First-principles data

Q: What does MACE-MPA-0 (machine-learned potential) give for a (100) slab of orthorhombic TiNiGe2 (space group #31) (7.7 Å thick)?
A: The surface energy is 1.2 J/m^2.

Q: What does DFT-PBEsol give for trigonal K3Mg2CdF9 (space group #164)?
A: The average volume per atom is 14 Å³ per atom.

Task: estimate the r²SCAN+SOC result for a Br-on-Te substitution (next to 3 Mo) in hexagonal ZrMoTe4 (space group #187) (25% Br-doped) (remark: doubtful).
Answer: electronic DOS in a window of about ±0.4 eV centered on the Fermi energy 0.797 states/eV per atom

Task: estimate the r²SCAN+rVV10 result for an As-on-Te substitution (site 1 of 4) in hexagonal W3MoTe8 (space group #187) (4.17% As-doped).
Answer: calculated largest eigenvalue gap in the neighborhood of the Fermi level 0.438 eV and calculated HOMO-LUMO energy gap ΔE_HL 0.000 eV